First-principles data

Compound & Space group & System & Functional & First-shell Cl bond distance (max.) [Å] & Relative change in the (100) interplanar spacing [%] \\
\hline
ordered Hf$_{0.5}$Zr$_{0.5}$Cl$_4$ & P2 & (100) biaxial strain, ε = -1% & PBE+D3(BJ) & 2.672 & 0.605 \\